Rh2CuGa4 in R3m, No. 160 was studied in r²SCAN, where its D_calc equals 8.84 g cm⁻³, its energy above the lowest-energy combination of other phases equals 34 meV/atom, its atomization energy per atom equals 4.20 eV atom⁻¹ and its D(E_F) equals 0.31 per eV per atom. Within r²SCAN, the (111) face of Nb4Fe5Ni2Si in C2/m, No. 12 is found to have a γ_surf of 2.66 J/m2. Within a learned potential, on slabs that it relaxed and DFT didn't, ordered K0.5Li0.5CuSi2O5F in P-1, No. 2 is found to have a weighted surface energy ⟨γ⟩ from the Wulff construction (slabs optimised with an ML potential, not with DFT) of 0.58 J/m2, a Wulff area fraction of the main facet family from slabs relaxed with a machine-learning potential but not with DFT of 64 %, a Wulff shape flatness (MLIP-relaxed slabs, no DFT relaxation) of 3.46, an elongation of the equilibrium crystal shape from slabs relaxed with a machine-learned potential rather than DFT of 1.03 and a sphericity of the equilibrium crystal shape from slabs relaxed with a machine-learning potential rather than DFT of 0.68. Ti4Nb2SnB10S2 in P-6m2, No. 187 was studied in r²SCAN, where its volume per atom equals 11.5 Å³ per atom. The (001) surface of Mo4NiGe3 in I4/mcm (no spin) was studied in r²SCAN, where its γ_surf equals 1.97 J/m2. Pd3AgAu5 in P31m, No. 157 was studied in r²SCAN, where its E_f equals -0.08 eV atom⁻¹. tetraindium triselenide in Pnnm, No. 58 was studied in r²SCAN+rVV10, where its volume per atom equals 27.7 Å³ per atom. Within RPBE, the (001) face of Mg2RhAgSb2 in P2_1/m, No. 11 is found to have a H adsorption energy (RPBE) of 0.02 eV. Within r²SCAN, Y5AgAlBi in Fmmm, No. 69 is found to have a magnetic moment of 0.00 μB/atom. Within r²SCAN, Ag2Nb3AsS6 in Amm2, No. 38 is found to have an E_f of -0.88 eV atom⁻¹. Within GGA-PBEsol, TiGe in Pnma, No. 62 is found to have an incompressibility of 139 GPa. Within r²SCAN, LaZr35 in P-6m2, No. 187 is found to have a magnetic moment of 0.00 μB/atom. Within DFT-LDA, Ra7Ba25O32 in Pm-3m is found to have a calculated band gap of 1.52 eV. BaSrHfNbO6 in F-43m, No. 216 was studied in r²SCAN, where its D_calc equals 7.09 g cm⁻³, its energy above the lowest-energy combination of other phases equals 54 meV/atom, its atomization energy per atom equals 6.70 eV atom⁻¹ and its D(E_F) equals 0.24 per eV per atom. Within r²SCAN+rVV10, the (103) surface of Tb5Ag2Sb in I4/mcm is found to have a γ_surf of 1.27 J/m2. Within r²SCAN, W4Si8N16F in P-6m2, No. 187 is found to have a volume per atom of 10.6 Å³ per atom. Within r²SCAN+rVV10, Co3PdTe4 in P-42m, No. 111 is found to have an incompressibility of 35 GPa. Ba3Ga4O6(AsO4)2 in P321, No. 150 was studied in r²SCAN, where its volume per atom equals 14.5 Å³ per atom. Within r²SCAN, InAs3O6 in P2_1, No. 4 is found to have an E_f of -1.32 eV atom⁻¹. Within r²SCAN, Bi5Ir2O12 in C2/m, No. 12 is found to have a G-modulus of 48 GPa and an elastic modulus of 128 GPa. Within r²SCAN+rVV10, Cs2NaTaTe4 in C2/c, No. 15 is found to have a calculated band gap of 1.77 eV. ZrTaN in P4/mmm, No. 123 was studied in r²SCAN, where its magnetic moment equals 0.00 μB/atom. Within r²SCAN+U, a neutral vanadium vacancy in Mg3VO4 in Pm-3m, No. 221 is found to have a total magnetic moment difference (cell with one vacancy minus perfect cell) of 1 μ_B. Within r²SCAN, HfNb2O6 in P4_2/mnm, No. 136 is found to have a volume per atom of 12.1 Å³ per atom. Within r²SCAN+rVV10, ordered Hf0.5Zr0.5SeS in P3m1, No. 156 is found to have a calculated band gap of 0.91 eV. The (101) face of KLaSiO4 in Pnma, No. 62 was studied in r²SCAN, where its γ_surf equals 0.79 J/m2. The (101) face of zirconium diselenide in I4_1/amd, No. 141 was studied in r²SCAN, where its γ_surf equals 0.24 J/m2. AlV2O6F·2H2O in C2/m, No. 12 (scheme: MBD-FI, parts: layers) was studied in HSE06+TS (on r²SCAN+rVV10's structures), where its exfoliation energy from HSE06 with the Tkatchenko–Scheffler correction equals 60.7 meV/Å². Within derived from HSE06, and from the study of self-trapping (r²SCAN, with the carrier's self-interaction removed), with any spin-orbit correction, KBaVO3(SeO3) in Pbcm, No. 57 is found to have a calculated energy gap, corrected for any spin-orbit coupling, minus the depth of the self-trapped hole (STH) state measured from the VBM of 1.15 eV. Within r²SCAN, the (10-13) face of ScNbN2 in P6_3/mmc, No. 194 is found to have a γ_surf of 2.61 J/m2. Within HSE, ZnBeSe2 in Pna2_1, No. 33 is found to have a calculated band gap of 3.61 eV. Within r²SCAN, K3Ta2As4O12Cl in P-3 is found to have a G-modulus of 22 GPa and an elastic modulus of 50 GPa.